| formula | case | method | remark | result |
|---|---|---|---|---|
| Ge(111) surface with each topmost Ge atom bonded to one H atom | etch step (*Ge)3Ge(OH) + H2O(g) + H2O(g) → (*Ge)2Ge(OH)2 + *GeH + H2O(g) (H2O breaking the Ge-Ge back bond, with a second H2O as the proton's relay), 1.25 nm² surface cell | HSE06-D3(BJ)//r2SCAN+rVV10 with a ωB97M-V cluster correction | not checked against measurements | co-adsorption energy of the two reactant molecules (negative if bound) -0.83 eV; overall reaction energy (isolated reactants to isolated products) 0.77 eV; relative energy of the adsorbed product state (separated reactants = 0) 0.46 eV; desorption energy E_des of the volatile product 0.31 eV |
| α-cristobalite SiO2(101) with a surface chlorine density of 4.9 nm⁻² | etch step (*O)2SiCl2 + HCl(g) + H2O(g) → (*O)SiCl3 + *OH + H2O(g) (HCl breaking the Si-O back bond, with H2O as the proton's relay; once the site has reacted with 1 HCl), 1.63 nm² surface cell | rev-vdW-DF2//r2SCAN+rVV10 | not checked against measurements | co-adsorption energy of the two reactant molecules (negative if bound) -0.59 eV; overall reaction energy (isolated reactants to isolated products) 0.80 eV; reaction energy from separated reactants to separated products at the most favorable site found -0.03 eV; relative energy of the adsorbed product state (separated reactants = 0) 0.26 eV |
| (0001) surface of β-Si3N4 terminated by NH2 (6.0 nm⁻²) and NH (6.0 nm⁻²) | etch step (*N)SnF3 + HF(g) + H2O(g) → *NH + H2O(g) + SnF4(g) (HF breaking the last Sn-N back bond, with H2O as the proton's relay; once the site has reacted with 2 HF; Sn in place of the reacting Si atom; the site also has a dative bond to *NH; the site also has a dative bond to *NH2), 1.50 nm² surface cell | r2SCAN+rVV10 | not checked against measurements; a proton is already shared or passed in the adsorbed state | co-adsorption energy of the two reactant molecules (negative if bound) -1.53 eV |
| Si(111), with one OH on each top Si atom | etch step (*Si)3Si(OH) + HF(g) + HF(g) → (*Si)2SiF(OH) + *SiH + HF(g) (HF breaking the Si-Si back bond, with a second HF as the proton's relay), 1.15 nm² cell | HSE06-D3(BJ)//r2SCAN+rVV10 with a ωB97M-V cluster correction | not checked against measurements | co-adsorption energy of the two reactant molecules (negative if bound) -1.49 eV; overall reaction energy (isolated reactants to isolated products) -0.63 eV; relative energy of the adsorbed product state (separated reactants = 0) -1.05 eV |
| amorphous Si2N2O with NH2, OH and NH surface densities of 1.7, 3.4 and 3.4 nm⁻², respectively | etch step (*N)(*O)2Si(NH2) + HF(g) + HF(g) → (*N)(*O)SiF(NH2) + *OH + HF(g) (HF breaking the Si-O back bond, with a second HF as the proton's relay), Si site with initial bond lengths Si-O 1.63, 1.64 Å and Si-N 1.71, 1.72 Å, breaking the 1.63 Å bond, 1.18 nm² cell | rev-vdW-DF2//r2SCAN+rVV10 | not checked against measurements; one patch of a glass that a learned potential made; one site of one small amorphous model; the surface is metastable, as it has a lower form | co-adsorption energy of the two reactant molecules (negative if bound) -1.72 eV; reaction energy from separated reactants to separated products at the most favorable site found -0.49 eV |
| slab of GaN(10-10) with one NH2 adsorbed at each top-layer Ga site and one H at each top-layer N site | etch step *Ga + *NH + HF(g) + NH3(g) → *Ga-F + *NH-H + NH3(g) (HF splitting its H-F bond over Ga and NH, with NH3 as the proton's relay), 0.99 nm² surface cell | r2SCAN+rVV10 | not checked against measurements | co-adsorption energy of the two reactant molecules (negative if bound) -1.22 eV |